compound, space group, functional, result
(NH4)3Zr2(SO4)F9·2H2O, C2/m, r2SCAN+rVV10, hole DOS effective mass 12 m₀; NV (300 K) 1.1e+21 per cm³; energy spacing of the two uppermost valence bands 0.00 eV
Br2 Cd1 S1 Sn1, Cmcm, r2SCAN+rVV10, hole DOS effective mass 3.1 m₀; NV (300 K) 1.4e+20 per cm³; energy spacing of the two uppermost valence bands 0.00 eV
In2(C2O4)3·6H2O, P21/c, r2SCAN+rVV10, hole DOS effective mass 14 m₀; NV (300 K) 1.3e+21 per cm³; energy spacing of the two uppermost valence bands 0.00 eV
Br8 Cs2 Th1, C2/m, r2SCAN+rVV10, hole DOS effective mass 4.7 m₀; NV (300 K) 2.6e+20 per cm³; energy spacing of the two uppermost valence bands 0.45 eV
Br1 O1 Sb1, C2/m, r2SCAN+rVV10, hole DOS effective mass 1.7 m₀; NV (300 K) 5.6e+19 per cm³; energy spacing of the two uppermost valence bands 0.31 eV
Ge1 O1, Pmn21, r2SCAN+rVV10, hole DOS effective mass 0.85 m₀; NV (300 K) 2e+19 per cm³; energy spacing of the two uppermost valence bands 2.72 eV
C10H4O4Pb, P-1, r2SCAN+rVV10, hole DOS effective mass 6.4 m₀; NV (300 K) 4.1e+20 per cm³; energy spacing of the two uppermost valence bands 0.04 eV
Ag1 S3 Ta1, P21/m, r2SCAN+rVV10, hole DOS effective mass 0.90 m₀; NV (300 K) 2.1e+19 per cm³; energy spacing of the two uppermost valence bands 0.35 eV
TlFe2PdCl8, C2/m, r2SCAN+U+rVV10, hole DOS effective mass 2.8 m₀; NV (300 K) 1.2e+20 per cm³; energy separation to the next valence band of the same spin 0.40 eV
BiGaAl2S6, C2/c, r2SCAN+rVV10, hole DOS effective mass 2.8 m₀; NV (300 K) 1.1e+20 per cm³; energy spacing of the two uppermost valence bands 0.12 eV
NpSnBr6, C2/m, r2SCAN+rVV10, hole DOS effective mass 2.9 m₀; NV (300 K) 1.3e+20 per cm³; energy separation to the next valence band of the same spin 0.40 eV
C7H7Ag2BrO8S, P-1, r2SCAN+rVV10, hole DOS effective mass 14 m₀; NV (300 K) 1.4e+21 per cm³; energy spacing of the two uppermost valence bands 0.01 eV
C6H5AgN2O2S, P21/c, r2SCAN+rVV10, hole DOS effective mass 7.6 m₀; NV (300 K) 5.3e+20 per cm³; energy spacing of the two uppermost valence bands 0.00 eV
CdF4, C2/m, r2SCAN+rVV10, hole DOS effective mass 9.1 m₀; NV (300 K) 6.9e+20 per cm³; energy spacing of the two uppermost valence bands 0.01 eV
La1 N1 O5 Pb1, Cm, r2SCAN+rVV10, hole DOS effective mass 2.9 m₀; NV (300 K) 1.3e+20 per cm³; energy spacing of the two uppermost valence bands 0.74 eV
F9 K1 Te2, P-1, r2SCAN+rVV10, hole DOS effective mass 4.8 m₀; NV (300 K) 2.6e+20 per cm³; energy spacing of the two uppermost valence bands 0.06 eV